DFT results

compound & case & theory & remark & result \\
\hline
Si vacancy with added H near the interface of pseudomorphic Si0.75Ge0.25 on Si(001) & 3.4 Å into the Si from interface 1 & HISS & one site in one model; shallow levels aren't counted & stable charge with the Fermi level at the VBM of Si0.75Ge0.25 0.00 e; stable charge with the Fermi level at the CBM of Si0.75Ge0.25 -2 e \\
amorphous indium gallium zinc oxide with an atomic ratio of In:Ga:Zn = 1:1:2 & O atom (bonded to 1 In, 1 Ga and 2 Zn; 3.74 Å from the defect) at an O vacancy (charge +2; the missing O was bonded to 1 Ga and 3 Zn; nearest metals Zn at 2.1 Å, Zn at 2.3 Å, Ga at 2.9 Å, Zn at 2.9 Å and Zn at 3.4 Å) & HSE06 on r²SCAN geometries & such values missed their lab check; a learned potential made the glass; the sign means little, as η is near 1 & quadrupole coupling C_Q of ¹⁷O -3.06 MHz \\
amorphous indium gallium zinc oxide with an atomic ratio of In:Ga:Zn = 10:1:1 & O atom (bonded to 4 In; 2.74 Å from the defect) at an O vacancy (charge 0; the missing O was bonded to 4 In; nearest metals In at 1.4 Å, In at 2.1 Å, In at 2.2 Å, In at 2.5 Å and In at 3.8 Å) & r²SCAN & such values missed their lab check; a learned potential made the glass; it may ionize in a larger cell & quadrupole coupling C_Q of ¹⁷O 0.90 MHz; field-gradient asymmetry η 0.36 \\
single N(CH₃)₂ elimination, AlH(N(CH₃)₂)2* → AlH(N(CH₃)₂)* + N(CH₃)₂*, on Al/Ru-terminated RuAl(110) & - & optB88-vdW//rev-vdW-DF2 & the same calculation in rev-vdW-DF2 missed its lab check & activation barrier from the adsorbed reactant 0.59 eV; energy of the transition state relative to the gas-phase reactant -2.81 eV \\
Si₃N₄ on polar-face Al₀.₂₅Ga₀.₇₅N & Al atom (bonded to 1 H at 1.76 Å and 4 N at 1.93 to 1.98 Å; bonded to the added H; 5.8 Å into the Al0.25Ga0.75N from the interface at the metal face (0001) of Al0.25Ga0.75N) at interstitial H (charge -1; 5.1 Å into the Al0.25Ga0.75N from the interface at the metal face (0001) of Al0.25Ga0.75N) in a stack & r²SCAN ΔSCF on HSE06 geometries & atoms' shifts narrowly missed their lab check; one small model of the interface; the frozen core made Al's shifts 12% off in test molecules & core-level Al 2p binding-energy shift (relative to the mean line inside the Al0.25Ga0.75N without the defect) -0.66 eV \\
substitutional F at the O site in low-density amorphous InGaZnO₄ (ρ = 5.24 g/cm³) & at an O site originally bonded to Zn at 1.99 Å, Zn at 2.00 Å, In at 2.05 Å, In at 2.16 Å, Fermi level at the conduction band minimum, against ½F2 and ½O2 & HISS & a learned potential made the glass; not checked against measurements; one site in one model; includes a lasting rearrangement of the glass & formation energy (charge +1) -0.37 eV \\
indium gallium oxide (amorphous, 1 In per 5 Ga) & Ga atom (with a share of the trapped electrons; neighbours O at 1.89, 1.91 and 1.94 Å; nearest metal Ga at 2.47 Å; 2.8 Å from the defect) at interstitial H (charge -1; as a hydroxyl; nearest metals Ga at 2.6 Å, In at 2.7 Å, Ga at 2.8 Å, Ga at 3.1 Å and Ga at 3.2 Å) & r²SCAN & a learned potential made the glass; metals trap two of the electrons, and in HSE06 such forms are almost never as stable as charge +1; includes a lasting rearrangement of the glass & gain of s electrons in the atom's sphere (relative to the same atom without the defect) 0.08 \\
α-quartz germania & complex of an aluminum-on-germanium substitution and a fluorine-on-oxygen substitution, in its lowest form at each charge & DD-r²SCAN & not checked against measurements & relaxation volume (charge 0) 4.3 Å³; slope of the formation energy with tensile biaxial strain in the (001) plane (charge 0) -17 meV/%; slope of the formation energy with tensile strain under uniaxial stress along [100] (charge 0, minimum over orientations) -19 meV/%; slope of the formation energy with tensile strain under uniaxial stress along [100] (charge 0, maximum over orientations) 4 meV/% \\